Simulation summary

[LAK on r²SCAN geometries] am-InGaZnO4, In atom (neighbours O at 2.03, 2.10, 2.12, 2.17 and 2.24 Å; nearest metal Ga at 2.96 Å; 4.79 Å from the defect) at an O vacancy (charge +1; the missing O was bonded to 1 In, 1 Ga and 2 Zn; nearest metals Ga at 1.8 Å, Zn at 2.1 Å, Zn at 2.1 Å, In at 2.7 Å and In at 3.2 Å) (remark: a learned potential made the glass; this form is never the stable one in HSE06): atomic s spin population ρ_s in the PAW sphere = 0.002 electrons, p-orbital spin population in the atom's PAW sphere = 0.001 electrons, local d spin magnetization in the PAW sphere = 0.000 electrons
[r2SCAN] amorphous Ga-Zn oxide (Ga:Zn = 2:1), O atom (neighbours Ga at 1.79 Å (which has 4 O), Zn at 1.93 Å (4 O), Zn at 1.98 Å (5 O); 2.39 Å from the defect) at interstitial H (charge 0; as H on metal; nearest metals Zn at 1.7 Å, Ga at 1.9 Å, Ga at 2.6 Å, Zn at 2.8 Å and Ga at 3.4 Å) (remark: a learned potential made the glass; the structure isn't a minimum in HSE06; this form is never the stable one in HSE06): atomic s spin population ρ_s in the PAW sphere = 0.004 electrons, p-orbital spin population in the atom's PAW sphere = 0.067 electrons
[LAK on r²SCAN geometries] amorphous 1:2:1 indium-gallium-zinc oxide, Ga atom (neighbours O at 1.82, 1.87, 1.90 and 1.93 Å; nearest metal Zn at 3.20 Å; 2.46 Å from the defect) at interstitial H (charge 0; as H on metal; nearest metals Zn at 1.8 Å, Ga at 2.5 Å, Ga at 2.9 Å, Ga at 3.0 Å and Ga at 3.1 Å) (remark: a learned potential made the glass; this form is never the stable one in HSE06): atomic s spin population ρ_s in the PAW sphere = -0.003 electrons, p-orbital spin population in the atom's PAW sphere = -0.005 electrons, local d spin magnetization in the PAW sphere = 0.000 electrons
[LAK on r²SCAN geometries] amorphous In-Zn oxide (In:Zn = 1:1), Zn atom (neighbours O at 1.89, 1.96, 2.05 and 2.11 Å; H at 1.77 Å; nearest metal In at 3.01 Å; 1.77 Å from the defect) at an O vacancy holding two H (charge +1; as two H on metals; the missing O was bonded to 2 In and 1 Zn; nearest metals Zn at 1.8 Å, In at 2.1 Å, In at 2.2 Å, In at 3.2 Å and In at 3.4 Å) (remark: a learned potential made the glass; the structure isn't a minimum in HSE06; this form is never the stable one in HSE06): atomic s spin population ρ_s in the PAW sphere = -0.010 electrons, p-orbital spin population in the atom's PAW sphere = -0.006 electrons, local d spin magnetization in the PAW sphere = 0.092 electrons
[r2SCAN] amorphous 1:1:2 indium-gallium-zinc oxide, O atom (neighbours Zn at 1.99 Å (which has 4 O), Zn at 2.06 Å (4 O), In at 2.10 Å (5 O), In at 2.12 Å (4 O); 2.98 Å from the defect) at an O vacancy holding one H (charge 0; as H on metal; the missing O was bonded to 1 In and 3 Zn; nearest metals Zn at 1.7 Å, In at 1.9 Å, Zn at 2.1 Å, Zn at 2.6 Å and Zn at 3.5 Å) (remark: a learned potential made the glass; it may ionize in a larger cell; this form is never the stable one in HSE06): atomic s spin population ρ_s in the PAW sphere = 0.006 electrons, p-orbital spin population in the atom's PAW sphere = 0.040 electrons
[LAK on r²SCAN geometries] am-Ga2O3, H atom (nearest O at 1.005 and 2.96 Å; its O has Ga at 1.89 Å (which has 4 O), Ga at 2.05 Å (5 O)) at interstitial H (charge 0; as a hydroxyl; nearest metals Ga at 2.1 Å, Ga at 2.4 Å, Ga at 2.6 Å, Ga at 2.9 Å and Ga at 3.4 Å) (remark: a learned potential made the glass; this form is never the stable one in HSE06): atomic s spin population ρ_s in the PAW sphere = -0.002 electrons
[HSE06 on r²SCAN geometries] amorphous Ga-Zn oxide (Ga:Zn = 5:1), O atom (neighbours Ga at 1.87 Å (which has 3 O), Ga at 1.89 Å (5 O), Ga at 1.89 Å (5 O); 2.86 Å from the defect) at an O vacancy holding one H (charge 0; as H on metal; the missing O was bonded to 2 Ga and 1 Zn; nearest metals Ga at 1.6 Å, Ga at 1.8 Å, Zn at 2.2 Å, Ga at 2.9 Å and Ga at 3.1 Å) (remark: a learned potential made the glass; it may ionize in a larger cell; this form is never the stable one in HSE06): atomic s spin population ρ_s in the PAW sphere = 0.007 electrons, p-orbital spin population in the atom's PAW sphere = 0.062 electrons
[LAK on r²SCAN geometries] amorphous 2:1:3 indium-gallium-zinc oxide, O atom (neighbours Zn at 1.95 Å (which has 3 O), Zn at 1.96 Å (4 O), In at 2.18 Å (4 O); 2.54 Å from the defect) at an O vacancy (charge +1; the missing O was bonded to 1 In and 2 Zn; nearest metals Zn at 1.5 Å, In at 2.0 Å, Zn at 2.6 Å, Zn at 3.3 Å and Zn at 3.4 Å) (remark: a learned potential made the glass; it may ionize in a larger cell; this form is never the stable one in HSE06): atomic s spin population ρ_s in the PAW sphere = 0.013 electrons, p-orbital spin population in the atom's PAW sphere = 0.108 electrons
[HSE06 on r²SCAN geometries] amorphous oxide of In and Ga in the atomic ratio 1:5, Ga atom (neighbours O at 1.87, 1.88, 1.95 and 1.97 Å; nearest metal Ga at 2.87 Å; 1.78 Å from the defect) at an O vacancy (charge +1; the missing O was bonded to 3 Ga; nearest metals Ga at 1.8 Å, Ga at 1.8 Å, Ga at 2.0 Å, Ga at 3.3 Å and Ga at 3.5 Å) (remark: a learned potential made the glass; this form is never the stable one in HSE06): atomic s spin population ρ_s in the PAW sphere = 0.009 electrons, p-orbital spin population in the atom's PAW sphere = 0.016 electrons, local d spin magnetization in the PAW sphere = 0.007 electrons
[r2SCAN] amorphous 2:3:1 indium-gallium-zinc oxide, O atom (neighbours Ga at 1.88 Å (which has 4 O), Ga at 2.09 Å (3 O), Zn at 2.12 Å (5 O), In at 2.16 Å (4 O); 2.49 Å from the defect) at an O vacancy (charge +1; the missing O was bonded to 1 In and 2 Ga; nearest metals Ga at 1.7 Å, In at 2.1 Å, Ga at 2.3 Å, Ga at 3.2 Å and Ga at 3.7 Å) (remark: a learned potential made the glass; this form is never the stable one in HSE06): atomic s spin population ρ_s in the PAW sphere = 0.007 electrons, p-orbital spin population in the atom's PAW sphere = 0.038 electrons
[LAK on r²SCAN geometries] amorphous 2:1:2 indium-gallium-zinc oxide, O atom (neighbours Ga at 1.84 Å (which has 3 O), In at 2.17 Å (6 O), Zn at 2.19 Å (5 O), In at 2.34 Å (6 O); 3.02 Å from the defect) at an O vacancy (charge +1; the missing O was bonded to 2 Ga and 1 Zn; nearest metals Ga at 1.7 Å, Zn at 2.0 Å, Ga at 2.3 Å, Zn at 3.0 Å and In at 3.1 Å) (remark: a learned potential made the glass; it may ionize in a larger cell; this form is never the stable one in HSE06): atomic s spin population ρ_s in the PAW sphere = 0.006 electrons, p-orbital spin population in the atom's PAW sphere = 0.056 electrons
[r2SCAN] amorphous 1:3:2 indium-gallium-zinc oxide, Ga atom (neighbours O at 1.82, 1.83 and 1.86 Å; nearest metal Ga at 3.03 Å; 1.84 Å from the defect) with the most spin in its sphere at an O vacancy (charge +1; the missing O was bonded to 3 Ga; nearest metals Ga at 1.7 Å, Ga at 1.8 Å, Ga at 1.9 Å, Zn at 3.5 Å and Zn at 3.5 Å) (remark: a learned potential made the glass; this form is never the stable one in HSE06): atomic s spin population ρ_s in the PAW sphere = 0.055 electrons, p-orbital spin population in the atom's PAW sphere = 0.088 electrons, local d spin magnetization in the PAW sphere = 0.010 electrons